We ran DFT-r2SCAN on a neutral missing zirconium atom (site 2 of 2) in HfZr2TaN4 (P3m1, #156) (32-atom cell) and found that its mean outward shift of the defect site's first shell of neighbours is 0.084 Å and its largest shift of a host atom is 0.085 Å.
We ran DFT-HSE06 on a sulfur atom occupying a selenium lattice site (site 2 of 2) in Y6Ge2SbSe3 (P-1, #2) (1 in 12) and found that its substitution energy is -0.10 eV.
When a (100)-oriented surface of NiCu3 (I4/mmm, #139) (3.6 Å film) is calculated with r2SCAN+rVV10, the work function is 4.91 eV.
When a neutral missing oxygen atom (site 2 of 3) in NbTi3O8 (Immm, #71) (36-atom cell, from the pure elements) is calculated with DFT-r2SCAN (remark: doubtful), the formation energy is 5.87 eV.
We ran r2SCAN+SOC on a hafnium atom occupying a zirconium lattice site (14-fold site) in Zr5Al2Sn (Fmmm, #69) (1 in 20) (remark: doubtful: it includes the strain energy of another functional's geometry) and found that its substitution energy is 0.13 eV.
We ran vdW-DF-cx on Ti3Ni4Ge2SnSi (Imm2, #44) (remark: doubtful: it includes the strain energy of another functional's geometry) and found that its formation energy is -0.54 eV/atom.
When a gallium atom occupying a lead lattice site in CsAgPbF6 (P312, #149) (25% Ga) is calculated with DFT (LDA), the theoretical widest gap near the Fermi level is 2.279 eV and the theoretical gap between filled and empty levels is 0.000 eV.
We ran BEEF-vdW on Co2AgCu (I4/mmm, #139) and found that its density of states within about 0.4 eV of the Fermi level is 1.074 states/eV per atom, its spin polarisation near the Fermi level is -73.99 % and its largest spin moment on one atom is 1.716 μB.